Calculated properties

## Sr2NiCuP2 (#187), (11-20) slab, film 4.0 angstroms in thickness
HSE06 results
remark: doubtful: it includes the strain energy of another functional's geometry
E_surf: 0.92 J/m²

## YTiNbIr2 (#119), (100) slab, film 8.6 angstroms in thickness
r²SCAN results
E_surf: 2.03 J/m²